When the neutral Al(As) defect (next to 2 Al and 2 Ga) in Ga3AlAs4 (Pmm2, #25) (32-atom cell, from the pure elements) is calculated with GGA-PBEsol, the formation energy is 3.12 eV. When the neutral Zn(Bi) defect in ZnBi2O6 (P-31m, #162) (27-atom cell, from the pure elements) is calculated with HSE (remark: doubtful: it includes the strain energy of another functional's geometry), the formation energy is 5.54 eV. We ran r²SCAN on the neutral V(Ag) defect in AgMnBr3 (C2/m, #12) (30-atom cell, from the pure elements) (remark: doubtful: it includes the strain energy of another functional's geometry) and found that its formation energy is 0.58 eV. We ran optB88-vdW on a neutral Zr interstitial in Zr2Sn2S7Se (Pm) (24-atom cell, from the pure elements) (remark: doubtful: it includes the strain energy of another functional's geometry) and found that its formation energy is -3.57 eV. When a neutral Ti-on-Fe antisite (site 3 of 4) in Ti3Fe8Pt (P3m1) (36-atom cell, from the pure elements) is calculated with GGA-PBEsol, the formation energy is 0.22 eV. When a neutral Ru-on-Pd antisite in RuPdSi4 (R-3m) (24-atom cell, from the pure elements) is calculated with GGA-PBEsol, the formation energy is 0.21 eV. We ran r2SCAN+rVV10 on a neutral Se vacancy in FeTeSe (P2/m) (24-atom cell, from the pure elements) (remark: doubtful: it includes the strain energy of another functional's geometry) and found that its formation energy is 2.45 eV. When the neutral Ga(As) defect (site 1 of 3) in GaAl5As4Sb2 (P2, #3) (24-atom cell, from the pure elements) is calculated with PBEsol+D3 (remark: doubtful: it includes the strain energy of another functional's geometry), the formation energy is 2.12 eV. We ran HSE on the neutral V(Al) defect (next to 12 Ag) in Ag8Al3 (C2/m, #12) (33-atom cell, Al-rich) (remark: doubtful: it includes the strain energy of another functional's geometry) and found that its formation energy is 0.89 eV. When the neutral V(O) defect (site 3 of 3) in Ba2Cu3O5 (Cmmm, #65) (50-atom cell, from the pure elements) is calculated with r²SCAN, the formation energy is 2.53 eV. We ran HSE on the neutral V(As) defect (next to 2 Ga and 2 In) in InGa3NAs3 (Pm, #6) (32-atom cell, from the pure elements) (remark: doubtful: it includes the strain energy of another functional's geometry) and found that its formation energy is 1.68 eV. We ran GGA-PBEsol on a neutral Se vacancy (next to 2 Ac, 3 Na and 1 Y) in Na2AcYSe4 (P2/m) (32-atom cell, from the pure elements) and found that its formation energy is 4.34 eV.